DFT results

antimony-doped In2O3 (Ia-3) containing 4.8×10²⁰ cm⁻³ of substitutional Sb_In (1.56% of that sublattice), periodic neutral doping, 6 O neighbour shell, cell fixed at the r2SCAN lattice of the undoped host, site symmetry -3 by r2SCAN meta-GGA (remark: not checked against measurements) => mean Sb nearest-neighbour bond length 2.036 angstrom, off-centre displacement of antimony 0.00 angstrom, mean undoped-host bond length at the substitution site 2.183 angstrom
InAs (F-43m) with Sb on 6.25% of the As sites (1.1×10²¹ cm⁻³), periodic array of neutral dopants, at the undoped r2SCAN+rVV10 lattice, site symmetry -43m by r2SCAN meta-GGA (remark: not checked against measurements) => mean Sb nearest-neighbour bond length 2.767 angstrom, off-centre displacement of antimony 0.00 angstrom, mean undoped-host bond length at the substitution site 2.634 angstrom